Simulation summary

HSE06 on r2SCAN geometries run on a-InGaZnO₄ at a low density of 4.75 g/cm³, O atom (bonded to 1 Ga and 2 Zn; 3.70 Å from the defect) at an O vacancy (charge 0; the missing O was bonded to 1 In and 2 Ga; nearest metals Ga at 1.5 Å, In at 1.9 Å, Ga at 2.7 Å, Zn at 3.2 Å and Zn at 3.3 Å) (remark: such values missed their lab check; a learned potential made the glass) finished: quadrupole coupling C_Q of ¹⁷O = 4.86 MHz